Computed values

InAlSb2 in I-42d, no. 122 by DFT (r2SCAN) → implicit (volume expansion) part of the temperature derivative of the energy gap at 300 K -0.09 meV/K, zero-point lattice expansion (ZPLE) contribution to the band gap ZPR -24 meV, lattice-expansion term of the band-gap renormalisation at 300 K -37 meV
LiLaO2 in P21/c, no. 14, evaluated at temperature T = 300 K by DFT (r2SCAN) → median mean free path Λ of thermal energy carriers 18 nm, median group velocity vg of the heat carriers 2.9 km s⁻¹, median phonon lifetime (heat-carrying modes) 6.4 ps
CaScO(BO3) in Pnma, no. 62 by DFT (r2SCAN) → frequency of the strongest Raman-active phonon 446 cm⁻¹, area % of the strongest Raman peak 14, scattering efficiency of the strongest Raman line 29 ×10⁻⁹ per cm per sr, Raman efficiency summed over all modes 200 ×10⁻⁹ per cm per sr, average electronic contribution to the dielectric constant 3.35
BaS2O7 (barium pyrosulfate) in P-1, no. 2 by DFT (r2SCAN) → dNN(S–O) 1.44 Å, dNN(Ba–O) 2.62 Å
Rh2O3(II)-type ferric oxide by r2SCAN+U → mean vibrational wavenumber of the Fe sublattice 241 cm⁻¹, mean vibrational wavenumber of the O sublattice 438 cm⁻¹
Ag2CoAlF7 in P-1 by r2SCAN+U → calculated band gap Eg 2.22 eV
Al2Te2Se in Imm2, no. 44 by r2SCAN+rVV10 → one-dimensional rms displacement of Al atoms at 298 K 0.112 Å, one-dimensional rms displacement of Te atoms at 298 K 0.107 Å, one-dimensional rms displacement of Se atoms at 298 K 0.128 Å
LaCu2O4 in C2/c, no. 15, evaluated at temperature T = 600 K by DFT (r2SCAN) → median mean free path Λ of thermal energy carriers 31 nm, median group velocity vg of the heat carriers 2.9 km s⁻¹, median phonon lifetime (heat-carrying modes) 9.3 ps
BaSrSn in Pnma, no. 62, conduction-band electrons by HSE06 with spin–orbit coupling → peak τ-scaled power factor σS²/τ at 300 K under the constraint abs(S) ≥ 100 μV K⁻¹ 6.1 ×10¹⁰ W/(m K² s)
RhAsTe in P213, holes by HSE06 with spin–orbit coupling → largest ratio of power factor to scattering time at 300 K 23 ×10¹⁰ W/(m K² s), largest ratio of power factor to scattering time at 600 K 66 ×10¹⁰ W/(m K² s), largest ratio of power factor to scattering time at 900 K 100 ×10¹⁰ W/(m K² s)
AlAsS4 in I222, no. 23 by r2SCAN+rVV10 and r2SCAN (remark: signs depend on the cell's orientation) → piezoelectric polarisation per unit strain, e14 -0.02 C/m2, piezoelectric polarisation per unit strain, e25 -0.06 C/m2, piezoelectric polarisation per unit strain, e36 -0.04 C/m2
LaCrTeO6 in P-31c by r2SCAN+U → mean vibrational wavenumber of the La sublattice 119 cm⁻¹, mean vibrational wavenumber of the Cr sublattice 327 cm⁻¹, mean vibrational wavenumber of the Te sublattice 259 cm⁻¹, mean vibrational wavenumber of the O sublattice 454 cm⁻¹
Sc4AsP3 in Cmmm, no. 65 by DFT (r2SCAN) → ρ(300 K) 18.0 μΩ cm
Ba2ZnSe2F2 in P-4m2, no. 115 by DFT (r2SCAN) → effective e33 along the optimum direction 0.01 C/m2, maximum d33 over all directions 0.1 pC/N, largest shear piezoelectric modulus d 1.0 pC/N, hydrostatic piezoelectric strain coefficient (magnitude) 0.0 pC/N, highest longitudinal piezoelectric coefficient g 0.7 mV m/N, highest thickness coupling coefficient k_t² 0.0 %
CoInTiS3 in P21/m, no. 11 by r2SCAN+rVV10 → highest phonon frequency ω_max 393 cm⁻¹, highest long-wavelength LO phonon frequency ωLO 392 cm⁻¹, mean vibrational frequency 203 cm⁻¹, Debye temperature from the mean phonon frequency 390 K, largest phonon band gap 0 cm⁻¹, vibrational zero-point energy 37.8 meV per atom
Ag2InGaSe4 in I-4, no. 82, mobile holes (h⁺) by HSE06 with spin–orbit coupling → Seebeck coefficient S at T = 300 K and doping concentration 1e+18 cm⁻³ 448 μV/K, Seebeck coefficient S at T = 300 K and doping concentration 1e+19 cm⁻³ 262 μV/K, Seebeck coefficient S at T = 300 K and doping concentration 1e+20 cm⁻³ 125 μV/K, Seebeck coefficient S at T = 300 K and doping concentration 1e+21 cm⁻³ 50 μV/K